Calculated properties

## SrGa$_{2}$N$_{2}$ (space group No. 166)
HSE06 with spin-orbit coupling where it matters, at 300 K results
valence-band DOS effective mass m$_{d}$* from HSE06: 0.55 m_0